DFT results

r2SCAN+rVV10 predicts that CsMoO2F3 (space group Imma) has a shear modulus of elasticity of 11 GPa and an elastic modulus (E) of 29 GPa. r2SCAN meta-GGA predicts that In3Zr (space group I4/mmm) has a bulk elastic modulus of 84 GPa.